formula & space group & system & theory & remark & result \\
\hline
amorphous indium gallium oxide with an atomic In:Ga ratio of 1:2 & - & In atom (bonded to 5 O; 2.54 Å from the defect) at an O vacancy (charge +2; the missing O was bonded to 1 In and 2 Ga; nearest metals Ga at 1.7 Å, Ga at 2.0 Å, In at 2.5 Å, Ga at 3.0 Å and Ga at 3.0 Å) & LAK on r²SCAN geometries & such values missed their lab check, which had only other elements; a learned potential made the glass & quadrupole coupling constant C_Q of ¹¹⁵In 237 MHz \\
outward H migration at the mixed Si/Ti termination of C54-TiSi₂(131) & - & axes a < b < c, 1.4 H atoms/nm², from its most stable site up to 2.15 Å deep to that on the surface, no tunneling & BEEF-vdW + harmonic transition-state theory on rescaled rev-vdW-DF2 geometries and vibrations & not checked against measurements & log10 k (k in s⁻¹) at 200 °C 11.6; log10 k (k in s⁻¹) at 300 °C 11.9; log10 k (k in s⁻¹) at 400 °C 12.1 \\
amorphous In-Ga oxide (In:Ga = 2:1) & - & In atom (bonded to 6 O; 2.69 Å from the defect) at interstitial H (charge +1; as a hydroxyl; nearest metals Ga at 2.6 Å, In at 2.7 Å, In at 2.8 Å, In at 2.8 Å and Ga at 3.1 Å) & DFT-r2SCAN & such values missed their lab check, which had only other elements; a learned potential made the glass; the sign means little, as η is near 1 & quadrupole coupling constant C_Q of ¹¹⁵In -160 MHz; η (EFG) 0.95 \\
(100) surface of Si₀.₅Ge₀.₅ with each dimer capped by OH at silicon and H at germanium, the groups alternating sides along the row & - & Zr atom (in C8H25N4Zr; bonded to 4 N, and to O of the surface) of reacted Zr(NMe2)4 (turned into C8H25N4Zr (with H from the slab, on O)), coverage 0.82 × 10¹⁴ cm⁻² & HSE06 ΔSCF on r²SCAN+rVV10 geometries & its lab check passed, but had no case like this; one random arrangement of the alloy; its calibration, in a metal, may not carry over; other products may be lower; less sure, as electrons probably drifted into a level that the hole pulls down; less sure for a transition metal in a compound & binding energy Eb of the zirconium 3d5/2 level with respect to the vacuum level of the surface without adsorbates (calibrated to one measured line) 184.93 eV \\
adsorbate-free wurtzite ZnO(101̄0) & - & etch step (*Br)2(*O)2(*OH)Zn → the surface without it + ZnBr2(g) (ZnBr2 leaving; once the site has reacted with 2 HBr), in-plane supercell area: 1.34 nm2 & r²SCAN+rVV10 & not checked against measurements; it's only for a move to another site; the saddle may be that of another motion & activation energy 1.52 eV; barrier for the reverse step, starting from the adsorbed products 1.33 eV; overall activation barrier including product desorption (maximum energy increase from any state to a subsequent one) 3.16 eV \\
additional S atom in a-Ti₄₂Si₈N₅₀ & - & 1 cell, minimum-energy site, neighbor distances d(Ti) = 2.37, 2.48, 2.53, 2.57 Å, excl. ZPE & DFT-r2SCAN & not checked against measurements; a site's energy may be too low, if the glass itself settled; a most stable site has a host atom moved to another place, and a lower one may have been missed; a learned potential made the glass & solution energy per atom at the most stable site relative to triplet S₂ gas -3.04 eV \\
4H-silicon carbide & P6₃mc & substitutional vanadium impurity at the Si site adjacent to a F interstitial, 4H polytype, charge +1, spin 1/2, on the quasi-cubic site of Si, about C1 symmetry, nucleus: F with 1 C at 1.44 Å and 1 V at 1.85 Å, part of the defect, 1.85 Å from the atom with the most spin & DFT-HSE06 & - & N↑ − N↓ in the atom's Voronoi cell 0.017 electrons; local p-channel spin population (PAW-sphere projection) 0.001 electrons \\
an uncharged 180° domain wall in an SnS-type monolayer of PbGeSe2 (Ge and Se above, Pb and Se below) & - & started between two rows, two walls per 10 cells & DFT (LDA) & not checked against measurements; the wall may be at a saddle, and functionals differ widely & domain wall formation energy (< 0 when stripe domains are lower in energy) 34.75 meV/Å; wall width (steepest-slope definition, between rows) 4.3 Å; peak polar displacement between the walls normalised to that of the uniformly polarised layer 1.02 \\